First-principles data

We ran r²SCAN-L on HfRh2Cu (Fm-3m) and found that its volume is 15.0 Å³ per atom.
We ran hybrid DFT (HSE06) on tetragonal CuGaSn (P4/nmm, no. 129) (remark: doubtful: it includes the strain energy of another functional's geometry) and found that its ΔHf is 0.02 eV atom⁻¹.
We ran MEAM (force field) on rock-salt TiC (Fm-3m) (+1.5% uniaxial strain along [110], other dimensions held) and found that its strain-induced change in total energy is 3.219 meV atom⁻¹ and its axial stress under uniaxial loading (tensile positive) is 6.247 GPa.
When BaGe2Si2 (P-3m1) is calculated with DFT-PBEsol, the density of states N(E) averaged over approximately EF ± 0.2 eV is 0.270 states/eV per atom, the isotropically averaged Drude plasma energy is 4.404 eV, the ħω_p,ab is 4.730 eV, the ħω_p,c is 3.666 eV, the mean ρ0 × λ over crystal directions is 22.67 10⁻¹⁶ Ω m² and the ρλ figure of merit for basal-plane transport is 20.70 10⁻¹⁶ Ω m².
We ran DFT (r2SCAN) on trigonal MgCdBe₄Te₆ (P3m1, no. 156) and found that its lowest optical-branch frequency at the BZ center (negative for an imaginary mode) is 24.88 cm-1.
We ran BEEF-vdW on monoclinic NiWS₄ (P2/c, no. 13) and found that its volume is 17.2 Å³ per atom.
We ran M11-L on rhombohedral ordered AlP₀.₅Sb₀.₅ (R3m, no. 160) and found that its theoretical energy gap is 1.25 eV.
When TaNbZn2 (P4/mmm) is calculated with DFT (r2SCAN), the resistivity ρ at 300 K is 12.0 μΩ-cm.
We ran r²SCAN+rVV10 on rhombohedral YCd₂AsO₆ (R3, no. 146) and found that its harmonic average of the effective mass of holes over crystal directions is 2.793 mₑ.
When hexagonal Cs₄Na₂PAs (P-6m2, no. 187) is calculated with HSEsol, the theoretical minimum vertical band gap is 0.897 eV.
When GaAl5N6 (P31m) is calculated with PET-OMAD-S+D3(BJ) (machine-learned potential), the Hill-averaged shear modulus GH is 113.5 GPa, the modulus of elasticity (Hill average) is 286.1 GPa, the elastic constant C11 is 366.8 GPa, the elastic constant C12 is 138.6 GPa, the elastic constant C13 is 101.5 GPa and the elastic constant C33 is 374.9 GPa.
We ran DFT (r2SCAN) on orthorhombic Hf₂TiCN₂ (Imm2, no. 44) and found that its resistivity ρ at 300 K is 17.1 μΩ-cm.